Computed values

Q: What does PBEsol give for a neutral ruthenium vacancy in orthorhombic LaRu2GeN (space group Cmcm, #63) (30-atom cell, μ_i = μ_i(pure element))?
A: The defect formation enthalpy ΔH_f is 1.5 eV.

Q: What does r2SCAN give for a neutral Mn vacancy (8-fold site) in MnFeSi (space group P3m1) (36-atom cell, from the pure elements) (remark: not the ground state; doubtful)?
A: The defect formation enthalpy ΔH_f is 0.7 eV.